Simulation summary

Compound & Space group & Case & Functional & Density of electronic states g(E) within roughly 0.4 eV on either side of the Fermi level [states/eV per atom] \\
\hline
Ta2Si2CGe3 & #35 & P = 12 GPa & DFT-PBE & 0.392 \\